Simulation summary

According to hybrid DFT (HSE06), Co2MnO5(OH) (space group Cm) has a calculated band-gap energy of 0.69 eV.
According to DFT (r2SCAN), Co12Rh3Pt (space group R3m) has a bulk elastic modulus of 217 GPa.
According to r²SCAN+rVV10, LaVS4 (space group P-1) has a formation enthalpy of -1.52 eV atom⁻¹.
At the r²SCAN+U level, SrTiO2 (space group R-3m) shows a formation enthalpy of -2.71 eV atom⁻¹.
At the DFT (r2SCAN) level, AcScHfO5 (space group Fdd2) shows a V/N of 14.0 Å³ per atom.
At the r²SCAN+U level, BaNi2SiO6 (space group C2/m) shows a calculated band-gap energy of 0.00 eV.
At the DFT (r2SCAN) level, CaIn (space group Pm-3m) shows a V/N of 28.2 Å³ per atom.
According to DFT (r2SCAN), β-iron monoboride(2 1 0) (space group Pnma) has a surface energy per unit area of 2.16 J m⁻².